r2SCAN on HSE06 geometries predicts that the titanium–oxygen complex (Ti_In–Oᵢ) in bixbyite indium(III) oxide (space group Ia-3, #206) (charge 0, spin 1/2, on the In site with 6 O at a mean 2.19 Å, about C1 symmetry, nucleus: In with 6 O at 2.12 to 2.27 Å, 2.64 Å from the atom with the most spin) (remark: this charge is never the stable one; the sign means little, as η is near 1) has a quadrupole coupling eQVzz/h of ¹¹⁵In of 150 MHz.